Simulation summary

* SrNiCuSi [P6̄m2], (112̄0) facet, 6.1 Å film: HISS computed band-gap energy 0.0 eV
* B2 IrAl, Rh_Ir, 1 in 16: PBEsol electronic DOS in a window of about ±0.4 eV centered on the Fermi energy 0.348 states/eV per atom